baddeleyite-type HfO$_2$, Tc at the Hf position, net magnetization 1 μB (q = -2), 0 μB (q = -3); HSE06 + one-dimensional multiphonon theory (remark: one charge is never the lowest (negative U); a lower electronic state was found; the carrier changes its orbital on the way; one vibration describes it poorly; such values missed their lab check badly, and real capture can be far faster); σ$_n$ (direct multiphonon, 300 K, q = -2) 1.2e-22 cm²; σ$_n$ (direct multiphonon, 450 K, q = -2) 1.2e-20 cm²; C$_n$ (300 K, direct multiphonon capture, defect charge q = -2 before capture) 1.1e-15 cm³/s; E$_σ$ for electron capture near 300 K, initial charge state q = -2 0.34 eV
β-Si$_3$N$_4$ in P6$_3$/m, hexagonal, N-site vacancy, N site, CN = 3 (Si), d$_{avg}$ = 1.74 Å, M = 1 μB (q = -2), 0 μB (q = -3); HSE06 + one-dimensional multiphonon theory (remark: the repulsion is overstated; such values missed their lab check badly, and real capture can be far faster); σ$_n$ (direct multiphonon, 300 K, q = -2) 8.7e-22 cm²; σ$_n$ (direct multiphonon, 150 K, q = -2) 1.7e-23 cm²; σ$_n$ (direct multiphonon, 450 K, q = -2) 6.3e-21 cm²; C$_n$ (300 K, direct multiphonon capture, defect charge q = -2 before capture) 1.2e-14 cm³/s; E$_σ$ for electron capture near 300 K, initial charge state q = -2 0.14 eV